- MnNi₃Ga [No. 15]: SOGGA density of states within about 0.2 eV of the Fermi level 0.752 states/eV per atom, spin polarisation near the Fermi level 0.54 %, largest spin moment on one atom 2.976 μB
- La₂Zr₂GeO₉ [No. 12], P-for-O substitution (site 3 of 7), on 1 of 18 sublattice sites: HSE06 lattice constant a 17.62 Å, lattice constant b 6.125 Å, lattice constant c 8.399 Å, mean distance from the doped site to its nearest neighbour 2.212 Å, change in volume per atom 5.907 %
- BaAgSbSe3 [P21/m], (010) surface, 4.2 Å film: MACE-MPA-0 (machine-learned potential) surface energy 0.30 J/m²
- Y2FeZnC [P4/mmm], Cu substituting for Fe, 1 in 6: r²SCAN substitution energy 0.33 eV
- cubic perovskite SrFeO₃ [No. 221], Sn-for-Fe substitution, on 1 of 7 sublattice sites: r²SCAN lattice constant a 3.871 Å, mean distance from the doped site to its 6 nearest neighbours 2.020 Å, change in volume per atom 3.470 %
- Heusler MnCo₂Si: OFR2 density of states within about 0.4 eV of the Fermi level 0.317 states/eV per atom, largest spin moment on one atom 3.022 μB [measured: ordered moment 3.6 μB (L21, for Mn)]
- Si6Ge5Sn [Pm], neutral Ge vacancy (site 2 of 5), 24-atom cell, from the pure elements: PET-OMat-S (machine-learned potential) defect formation energy 1.76 eV
- Mg₂SiO₄ [No. 36], Zr-for-Mg substitution (4-fold site), on 1 of 12 sublattice sites: MACE-MPA-0 (machine-learned potential) substitution energy 1.73 eV